{"compound": "HfO2", "space_group": "Pca21", "system": "F on O's site next to Mg on Hf's site, charge 0, spin 1/2, on the O site with 3 Hf at a mean 2.10 Å, about C1 symmetry, nucleus: O with 3 Hf at 2.02 to 2.21 Å, 2.6 Å from the atom with the most spin", "method": "HSE06", "remark": "this charge is never the stable one; the electron may be partly the host's own", "atomic p spin population ρp (PAW sphere) [electrons]": 0.058}
{"compound": "monoclinic Ga2O3", "system": "Ca_Ga, charge +1, spin 1, on the Ga site with 6 O at a mean 2.00 Å, about C1 symmetry, nucleus: O with 3 Ga at 1.91 to 2.06 Å, 4.92 Å from the atom with the most spin", "method": "HSE06", "atomic p spin population ρp (PAW sphere) [electrons]": 0.332}
{"compound": "α-Al2O3", "space_group": "R-3c", "system": "N on O's site next to Si on Al's site, charge +1, spin 1/2, about C1 symmetry, nucleus: O with 1 Si at 1.86 Å and 3 Al at 1.89 to 2.01 Å, 2.56 Å from the atom with the most spin", "method": "HSE06", "atomic p spin population ρp (PAW sphere) [electrons]": 0.026}
{"compound": "AlN", "system": "V_N-Hf_Al complex, charge +1, spin 1/2, about Cs symmetry, nucleus: N with 4 Al at 1.87 to 1.90 Å, 3.61 Å from the atom with the most spin, mean of 2 alike", "method": "HSE06", "atomic p spin population ρp (PAW sphere) [electrons]": 0.036}
{"compound": "cubic BN", "system": "Co_B, charge -1, spin 3/2, about Td symmetry, nucleus: N with 4 B at 1.54 to 1.57 Å, 3.98 Å from the atom with the most spin, mean of 12 alike", "method": "HSE06", "atomic p spin population ρp (PAW sphere) [electrons]": 0.004}
{"compound": "ordered Hf0.5Zr0.5O2", "space_group": "Pc", "system": "Y_Zr-Ga_Hf complex, polar orthorhombic phase, Hf and Zr in alternate (001) planes, charge -1, spin 1/2, about C1 symmetry, nucleus: O with 1 Hf at 2.04 Å, 1 Ga at 2.06 Å and 1 Zr at 2.19 Å, 2.58 Å from the atom with the most spin", "method": "HSE06", "remark": "this charge is never the stable one", "atomic p spin population ρp (PAW sphere) [electrons]": 0.062}
{"compound": "monoclinic ZrO2", "space_group": "P21/c", "system": "Ru on Zr's site, charge -3, spin 1/2, about C1 symmetry, nucleus: O with 3 Zr at 2.07 to 2.16 Å, 2.99 Å from the atom with the most spin", "method": "HSE06", "remark": "this charge is never the stable one", "atomic p spin population ρp (PAW sphere) [electrons]": 0.015}
{"compound": "Si2N2O", "space_group": "Cmc21", "system": "Sc_Si, charge +1, spin 1, about C1 symmetry, nucleus: N with 2 Si at 1.73 Å and 1 Sc at 2.08 Å, 3.0 Å from the atom with the most spin", "method": "HSE06", "atomic p spin population ρp (PAW sphere) [electrons]": 0.479}
{"compound": "bixbyite In2O3", "space_group": "Ia-3", "system": "Al on In's site next to N on O's site, charge 0, spin 1/2, on the In site with 6 O at a mean 2.18 Å, about C1 symmetry, nucleus: O with 4 In at 2.16 to 2.24 Å, 2.97 Å from the atom with the most spin", "method": "HSE06", "atomic p spin population ρp (PAW sphere) [electrons]": 0.021}
{"compound": "tetragonal GeO2", "system": "Ga_Ge, charge 0, spin 1/2, about Cs symmetry, nucleus: O with 2 Ge at 1.97 to 2.00 Å and 1 Ga at 2.06 Å, with the most spin", "method": "HSE06", "atomic p spin population ρp (PAW sphere) [electrons]": 0.657}
{"compound": "GaN", "system": "Ca_Ga-As_N complex, charge +2, spin 1/2, about C1 symmetry, nucleus: N with 1 As at 1.88 Å, 2 Ga at 1.95 to 1.96 Å and 1 Ca at 2.22 Å, 1.88 Å from the atom with the most spin", "method": "HSE06", "atomic p spin population ρp (PAW sphere) [electrons]": 0.067}
{"compound": "α-quartz SiO2", "space_group": "P3221", "system": "Cd_Si, charge +1, spin 3/2, about C1 symmetry, nucleus: O with 1 Si at 1.59 Å and 1 Cd at 2.02 Å, 2.58 Å from the atom with the most spin", "method": "HSE06", "remark": "a lower, rearranged state exists", "atomic p spin population ρp (PAW sphere) [electrons]": 0.065}